Computed values

Compound	Symmetry	Functional	Result
Fr2NaSbF6	Fm-3m	r2SCAN + spin-orbit coupling	valence-band spin splitting Δv 0.00 meV; linear-in-k valence-band spin-splitting parameter 0.00 eV Å; conduction-band spin splitting 0.00 meV; spin-splitting coefficient αCB 0.00 eV Å
FePd2Ag	P4/mmm	DFT (r2SCAN)	net magnetic moment μ 1.0 Bohr magnetons per atom